First-principles data

crystal, system, method, initial-state Bader charge of Ru (no core hole) [e], "net Bader charge of the core-ionized ruthenium atom, core-hole charge included [e]"
pristine Ru(0001), "surface Ru atom (bonded to 9 Ru, and to Cl and Mo of the adsorbate; 0.1 Å above the adsorbate-free surface's top heavy atom; one of 2 alike) beside intact adsorbed MoCl5, coverage 0.99 per nm²", r2SCAN on r2SCAN+rVV10 geometries, 0.05, -0.23
clean (110)-oriented RuAl surface, "surface Ru atom (bonded to H, 6 Al and 4 Ru; level with the adsorbate-free surface's top heavy atom) beside intact adsorbed SiMe3(NMe2), coverage 1.00 per nm²", r2SCAN on r2SCAN+rVV10 geometries, -1.73, -1.55